Simulation summary

ZnCoW2O8 (space group P2); r²SCAN+U; magnetization M: 0.00 Bohr magnetons per atom